Computed values

Task: estimate the OFR2 result for Sb substituting for Si (6-fold site) in Zr2Ni12Si7 [P-3] (1 in 14) (remark: doubtful: it includes the strain energy of another functional's geometry).
Answer: substitution energy 1.05 eV

Task: estimate the DFT (PBEsol) result for germanium incorporated on the aluminum sublattice (next to 8 Al and 4 V) in VAl2 [Fddd] (1 in 32) (remark: doubtful: it relaxed to a cell whose proportions differ from the given one's by over 8%).
Answer: substitution energy 0.22 eV